According to r2SCAN, the (100) surface of cadmium selenate [No. 31] (6.6 Å film) has a calculated band gap of 3.00 eV.
According to PBEsol, the neutral V_Pd defect in RuPdGaAl [No. 47] (32-atom cell) has a density of states within about 0.4 eV of the Fermi level of 0.288 states/eV per atom.
According to PET-OMat-S (machine-learned potential), Li2HfZr3N6 [No. 8] has a formation energy of -1.54 eV/atom.
According to r2SCAN, the Te_Os defect in Li2NbOsO6 [No. 148] (1 in 4) (remark: not the ground state) has a density of states within about 0.4 eV of the Fermi level of 0.108 states/eV per atom, a spin polarisation near the Fermi level of -93.15 %, a net spin moment of the cell of 8 μB and a largest spin moment on one atom of 1.208 μB.
At the r2SCAN+D3(BJ) level, a neutral F interstitial in Mg2Cd3Zn3S8 [Pm] (32-atom cell, from the pure elements) shows a formation energy of -2.32 eV.
According to MACE-MPA-0 (machine-learned potential), FeRh4ZnSnPb [No. 119] has a bulk modulus of 160 GPa.
According to PBEsol, a neutral Ag-on-Sc antisite in Sc2FeAg [P4/mmm] (32-atom cell) has a density of states within about 0.4 eV of the Fermi level of 0.636 states/eV per atom.
At the PBEsol level, the neutral V_O defect in SrB2MnO6 [No. 148] (40-atom cell) shows a net spin moment of the cell of 14 μB and a largest spin moment on one atom of 3.293 μB.
According to MS-PBEl, HfPo [No. 194] has a density of states within about 0.4 eV of the Fermi level of 0.428 states/eV per atom.
According to HSE06, Pb2CN2BrCl [Cm] has a formation energy of -0.45 eV/atom.
At the LDA level, the neutral In_As defect (next to 1 Ga and 3 In) in In3Ga4P4As3 [No. 160] (42-atom cell, from the pure elements) (remark: doubtful: it includes the strain energy of another functional's geometry) shows a formation energy of 1.85 eV.
At the SG4 level, Y3Zn [No. 65] shows a density of states within about 0.4 eV of the Fermi level of 1.244 states/eV per atom.
According to PBEsol, Co2Pd3 [No. 166] has a transverse speed of sound in a polycrystal of 2.755 km/s and an elastic Debye temperature of 389.9 K.
According to HSE06, the (11-20) surface of LaRhCuZn [No. 160] (4.3 Å film) (remark: doubtful) has a density of states within about 0.2 eV of the Fermi level of 0.508 states/eV per atom.
At the r2SCAN level, Mg5TiIr6 [Immm] shows a lattice constant a of 4.355 Å, a lattice constant b of 6.202 Å, a lattice constant c of 13.05 Å, a density of 12.46 g/cm³, a mean distance to the nearest neighbour of 2.645 Å and a shortest distance between two atoms of 2.621 Å.
According to rev-vdW-DF2, the neutral V_Se defect in HfTiS2Se2 [No. 10] (24-atom cell, from the pure elements) has a formation energy of 2.46 eV.
According to MS-PBEl, a neutral Cu-on-Al antisite in AgCuAl6 [Fm-3m] (32-atom cell, from the pure elements) (remark: doubtful: it includes the strain energy of another functional's geometry) has a formation energy of -0.43 eV.
According to r2SCAN, the (11-20) surface of ilmenite-type zinc tin trioxide [No. 148] (8.0 Å film) has an electron affinity of 5.30 eV.
According to PBEsol, the (101) surface of Mg3Au2In [No. 123] (6.3 Å film) has a surface energy of 1.00 J/m2.
According to r2SCAN+SOC, the neutral V_Pd defect (next to 6 In and 3 La) in LaPdIn [No. 157] (27-atom cell) has a density of states within about 0.4 eV of the Fermi level of 0.649 states/eV per atom.
At the PBEsol level, Au4In2Sb [R-3m] shows a density of states within about 0.2 eV of the Fermi level of 0.402 states/eV per atom.
At the MACE-MPA-0 (machine-learned potential) level, the (010) surface of InAl4P4As [No. 44] (7.9 Å film) shows a surface energy of 0.70 J/m2.
At the PBEsol level, the neutral V_Te defect in Ni2InTe [No. 57] (32-atom cell) shows a density of states within about 0.4 eV of the Fermi level of 0.583 states/eV per atom.
At the r2SCAN level, scheelite-type zirconium orthogermanate shows a lattice constant a of 4.878 Å and a lattice constant c of 10.59 Å. In experiments on ZrGeO4 (I41/a), a = 4.866, c = 10.55 Å (X-ray diffraction).
At the PBEsol level, the neutral Hf_Nb defect in Hf2NbCr2C5 [No. 160] (40-atom cell, from the pure elements) shows a formation energy of -0.75 eV.
At the PBEsol level, the neutral V_Te defect (next to 2 Cd and 2 Zn) in Cd5ZnSe4Te2 [No. 8] (36-atom cell, from the pure elements) shows a formation energy of 2.46 eV.
According to PBEsol, AuInTe4 [No. 2] has a density of states within about 0.4 eV of the Fermi level of 0.493 states/eV per atom, a shear modulus (Hill average) of 19.03 GPa, a Young's modulus (Hill average) of 50.66 GPa, a Poisson's ratio (Hill average) of 0.331, a longitudinal speed of sound in a polycrystal of 3.020 km/s and a transverse speed of sound in a polycrystal of 1.518 km/s.
According to PBEsol, the neutral V_F defect (site 3 of 3) in CsY2F7 [No. 65] (40-atom cell) has a net spin moment of the cell of 1 μB and a largest spin moment on one atom of 0.066 μB.
According to rev-vdW-DF2, the neutral V_Sn defect (site 1 of 3) in Sn3GeSi10 [No. 160] (42-atom cell) has a calculated gap between filled and empty levels of 0.000 eV.
According to DD-RSH-CAM, Pb8S3Se3Te2 [Pm] (remark: doubtful: the cell's symmetry or starting geometry may have kept it from a lower structure) has a calculated widest gap near the Fermi level of 0.697 eV and a calculated gap between filled and empty levels of 0.697 eV.
According to HSE12s, the (11-20) surface of Co3Zn [No. 187] (7.5 Å film) (remark: doubtful: the cells may be in different spin or electronic states, so their differences needn't come from the stated change) has a magnetic moment of 1.48 μB/atom.
At the PBEsol level, the (100) surface of LaZr2Ga2 [No. 139] (4.3 Å film) shows a density of states within about 0.2 eV of the Fermi level of 1.617 states/eV per atom.